Calculations on BaSr3F8 (space group Pm-3m) with GLLB-SC yield a computed direct gap Eg,dir of 12.31 eV.
With HSE06, we obtain for cubic Be₄O₇Te (space group F4̄3m, #216) a computed direct gap Eg,dir of 2.905 eV.
With HSE06@PBE, we obtain for hexagonal CdH₂O₂ a computed direct gap Eg,dir of 3.647 eV.
Calculations on cubic BiBr₆Cs₂Tl (space group Fm3̄m, #225) ((001) in-plane biaxial strain of -0.8%) with HSE06@PBE yield a computed direct gap Eg,dir of 2.138 eV.
With HSE06@PBE, we obtain for orthorhombic B₂NP (space group Cmm2, #35) a computed direct gap Eg,dir of 1.800 eV.
Calculations on trigonal ordered Mg₀.₅Hg₀.₅Se (space group P3m1, #156) (-2.25% uniaxial deformation along [11̄00], cell otherwise fixed) with HSE06@PBE yield a computed direct gap Eg,dir of 1.133 eV.
With WC, we obtain for trigonal ordered Sc₀.₅Al₀.₅N (space group P3m1, #156) a computed direct gap Eg,dir of 3.113 eV.
Calculations on Sc2GaN3 (space group P-3m1) with WC yield a computed direct gap Eg,dir of 1.966 eV.